Formula, Symmetry, Functional, Volume [Å³ per atom]
CaMgW2O8, "P21/c, no. 14", HSE06 hybrid DFT, 15.3
Ti4Si6SeS, Amm2, r2SCAN meta-GGA, 14.9
CsScTe4, "C2/m, no. 12", r2SCAN+rVV10, 36.7
Nb2Sb3S4, "P21/m, no. 11", r2SCAN+D3, 22.5
BaCaPt4, "F-43m, no. 216", GGA-PBEsol, 19.4
NbNiAg, "P4/nmm, no. 129", r2SCAN meta-GGA, 15.2
CsK4Zr8W52Bi8, "P4/mmm, no. 123", r2SCAN+rVV10, 23.1
CsB3H, "I4/mmm, no. 139", GGA-PBEsol, 14.9
Na5Ta12N20, "C2/m, no. 12", r2SCAN meta-GGA, 11.8
In2AlP3, I-4m2, r2SCAN meta-GGA, 23.9
Mn5GeB2, "I4/mcm, no. 140", r2SCAN meta-GGA, 10.8
Zn2Ga2S5, "C2, no. 5", r2SCAN meta-GGA, 20.8
Sr2Pb2TeSe3, "I4/mmm, no. 139", r2SCAN+rVV10, 31.2
ZnNiGeO4, "P4122, no. 91", r2SCAN+U, 10.2
Ta7TeS13, "R3, no. 146", r2SCAN+rVV10, 20.4
Si39C41, C2, r2SCAN meta-GGA, 10.2